Computed values

ωB97M-V/C-PCM//B3LYP-D4 with no outer waters run on complexation equilibrium [Zn(H2O)6]²⁺ + Br⁻ ⇌ [ZnBr(H2O)5]⁺ + H2O in water (remark: the same calculation in ωB97M-V/SMD missed its lab check) finished: log stability constant (log₁₀ K) at 25 °C = 4.7
r2SCAN run on melt-quenched amorphous InGaZnO4 (quench rate 3 K/ps), Ga atom (bonded to 5 O at 1.89 to 2.02 Å), undefected host, quenched structure no. 8 (remark: such values missed their lab check; a learned potential made the glass) finished: ⁷¹Ga quadrupole coupling constant (C_Q) = 12.0 MHz, EFG asymmetry parameter η = 0.34
ωB97M-V without VV10//ωB97X-D3(BJ) run on gaseous BMe3(NCMe), name: (acetonitrile)trimethylboron (remark: not checked against measurements) finished: mean electronic polarisability at zero frequency = 13.3 Å³
r2SCAN run on amorphous In-Zn oxide (In:Zn = 1:5), O atom (neighbours Zn at 1.88 Å (which has 4 O), Zn at 1.91 Å (4 O), Zn at 1.91 Å (3 O); 3.13 Å from the defect) at an O vacancy (charge +1; the missing O was bonded to 4 Zn; nearest metals Zn at 1.8 Å, Zn at 2.1 Å, Zn at 2.3 Å, Zn at 2.6 Å and Zn at 3.6 Å) (remark: not checked against measurements; a learned potential made the glass; it may ionize in a larger cell; this form is never the stable one in HSE06) finished: contact hyperfine parameter for O-17 = -60.4 MHz, smallest-magnitude principal value of the ¹⁷O hyperfine tensor = -50.5 MHz, intermediate-magnitude principal value of the ¹⁷O hyperfine tensor = -50.8 MHz, principal ¹⁷O HFCC (largest in magnitude) = -79.9 MHz
r2SCAN run on theta-CuAl2, P replacing Cu (remark: not checked against measurements) finished: lowest eigenvalue of the elastic dipole tensor (positive for lattice expansion) = 0.7 eV, middle principal value of the elastic dipole tensor P_ij (positive = expands the crystal) = 0.7 eV, largest principal value of the elastic dipole tensor (positive for lattice expansion) = 6.5 eV
HSE06 on r2SCAN+rVV10 geometries run on c-HfO2 (100) slab in vacuum (Fm-3m, 2 cation layers), symmetry-restricted, without adsorbates (remark: this method missed its lab check; keeps its phase only while its symmetry is held; the k-mesh can miss a band edge) finished: ionisation potential from the bulk valence band maximum averaged over the two faces = 9.43 eV
r2SCAN run on HfZrO4 in Pc, interstitial N, +3 charge state, polar o-phase, Hf and Zr ordered on alternate (001) planes (remark: such values missed their lab check) finished: O 1s E_B(defective) − E_B(pristine) in the initial-state picture for an atom 3.3 Å from the defect centre = 0.41 eV, initial-state O 1s BE shift vs. pristine bulk (one atom at 3.4 Å from the defect center, lower-valued of 2 distinct environments there) = 0.56 eV, initial-state O 1s core-level binding energy shift relative to the pristine crystal for an atom 3.4 Å from the defect center (higher value of 2 inequivalent site types at that distance) = 0.75 eV, O 1s E_B(defective) − E_B(pristine) in the initial-state picture for an atom 3.7 Å from the defect centre = 0.71 eV, O 1s E_B(defective) − E_B(pristine) in the initial-state picture for an atom 3.9 Å from the defect centre = 0.78 eV
RPBE run on Si dangling bond with two Si and one O back bonds near the interface of Si(001) with a HfO2/SiO2 stack, 0.5 Å into the Si from interface 4, the lower (001) face of Si against SiO2, total charge 0, reaction: among the atoms of Si-H + HF, a step that breaks Si-H, O-H and Hf-F and forms Si-F, Hf-H and H-H (remark: one path at one site in one model; a more direct path may be much lower; the start differs between HSE06 and r2SCAN; not checked against measurements) finished: forward energy barrier = 1.54 eV
PBEsol run on Ru2Al3 in I4/mmm, Ru on Al's site paired with one Al vacancy (remark: not checked against measurements; its lowest form is Ru vacancy plus 2 × Ru on Al's site; uses lower magnetic states in which it wasn't relaxed) finished: E_b for Ru vacancy and 2 × Ru on Al's site (positive if bound) = 2.39 eV
LAK on r2SCAN geometries run on Si (Fd-3m) with B on 0.781% of the Si sites (3.9×10²⁰ cm⁻³), periodic array of neutral dopants, at the undoped r2SCAN lattice, no spin-orbit coupling (remark: not checked against measurements) finished: VBM position above E_F = 0.162 eV, E_C − E_F = 1.287 eV
LAK on r2SCAN geometries run on amorphous phase of In-Ga-Zn-O with 3:2:1 cation stoichiometry, Zn atom (bonded to 5 O; 3.98 Å from the defect) at interstitial H (charge -1; as H on metal; nearest metals In at 1.7 Å, In at 2.0 Å, Ga at 2.6 Å, Ga at 2.7 Å and Ga at 3.5 Å) (remark: such values missed their lab check; a learned potential made the glass; usually not the lowest form at this charge; the sign means little, as η is near 1) finished: ⁶⁷Zn NQCC (C_Q) = 28.9 MHz
PBEsol run on wurtzite AlN with Y on 16.7% of the cation sites, with the dopants filling adjacent basal planes in turn, stress-free, Al40Y8N48 cell finished: piezoelectrically stiffened longitudinal sound velocity along the c axis = 9.13 km/s
RPBE-D3//r2SCAN+rVV10 run on TaBr5 adsorbate on the (101) surface of α-cristobalite SiO2 with a single silanol coverage of 4.9 per nm², coverage 0.61 × 10¹⁴ cm⁻², molecular state (remark: the same calculation in r2SCAN+rVV10 missed its lab check) finished: adsorption energy (negative if bound) = -0.88 eV
r2SCAN+rVV10 run on amorphous Si3N4 (NH2: 4.3 nm⁻², NH: 4.3 nm⁻²), Mo atom (in F5Mo; bonded to 5 F, and to N of the surface) of reacted MoF6 (split into F5Mo (on N) and F (on Si)), adsorbate coverage of 0.86 per nm² (remark: one small patch, and a learned potential made the glass; the surface is metastable, as it has a lower form; other products may be lower) finished: length of the shortest molybdenum–fluorine bond = 1.85 Å, largest bond length d(Mo–F) = 1.93 Å, length of the Mo-N bond to the substrate = 1.77 Å, vertical distance above the highest heavy atom of the adsorbate-free surface = 0.5 Å
HSE06 run on 4H-SiC, W replacing Si, 4H polytype, charge +1, spin 1/2, on the quasi-cubic site of Si, about Cs symmetry, nucleus: Si with 4 C at 1.88 to 1.91 Å, 3.17 Å from the atom with the most spin, mean of 2 alike (remark: the isotropic part lacks core polarization) finished: eigenvalue of A(²⁹Si) closest to zero = -16.4 MHz, intermediate-magnitude principal value of the ²⁹Si hyperfine tensor = -16.9 MHz, silicon-29 hyperfine interaction along the principal axis of strongest coupling = -20.0 MHz
ωB97M-V//ωB97X-D3(BJ) run on H⁺ loss from the rearranged gas-phase NiPr⁺ ion to give (CH3)2CN, parent molecule: isopropylnitrene (remark: not checked against measurements) finished: ΔE of dissociation at 0 K = 8.21 eV